DFT results

HSE06 gives SrTcO₃ (C2/m, #12) a calculated band gap of 1.6 eV.
r²SCAN gives Mo₂Pd₃ (110) (I4/mmm, #139) (film 3.8 angstroms in thickness) a calculated band gap of 0.0 eV.
HSE06 predicts that Ba2Ga3Si (P-6m2) has a calculated band gap of 0.0 eV.
HSE06+D3(BJ) gives ZrGe3S2Se6 (P1) a calculated band gap of 0.0 eV.
r²SCAN predicts that BaMgS₂ (100) (Pnma, #62) (film 10.7 angstroms in thickness) has a calculated band gap of 1.9 eV.
HISS predicts that NpI3 (Cmcm) has a calculated band gap of 2.8 eV.
vdW-DF-cx predicts that a (010) film of NiV2Se4 (about 8 Å thick, with Te for the outermost Se) has a calculated band gap of 0.0 eV.
HSE06 predicts that Pd₂As₃N (P2₁, #4) has a calculated band gap of 0.0 eV.
HSE06 predicts that a (110) surface slab of YAu₂In (approximately 7 Å thick, with Cu on the outermost Au sites) has a calculated band gap of 0.0 eV.
r²SCAN gives Ag₃PTe₄ (100) (Pmn2₁, #31) (film 8.6 angstroms in thickness) a calculated band gap of 1.1 eV.
HSE06 predicts that Ge₂TeSeS₅ (Cm, #8) has a calculated band gap of 0.5 eV.
HSE06 gives CsAlCl₄ (Pnma, #62) a calculated band gap of 6.8 eV.
As measured, bulk CdBr2 (R-3m) has a band gap of 4.5 eV. GW (G₀W₀@r2SCAN) predicts that a freestanding sheet of 4H-CdBr₂ (4 layers thick) has a calculated band gap of 5.1 eV.
rSCAN gives K₂PdH₃Cl (Amm2, #38) a calculated band gap of 2.6 eV.
HSE06 gives the (001) surface of InTaO4 (C2/m) (19.9 Å film) a calculated band gap of 4.0 eV.
HSEsol predicts that a freestanding sheet of Bi₂SbGaTe₆ (Pm, #6) (1 monolayer) has a calculated band gap of 0.5 eV.